Ba4 S1 Sb2 in I4/mmm, tetragonal by DFT-PBEsol -> effective mass of electrons 0.26 m_0
Sb2Se2Te in R3m, +1.2% shear strain between [11-20] and [0001] by rev-vdW-DF2 -> effective mass of electrons 0.13 m_0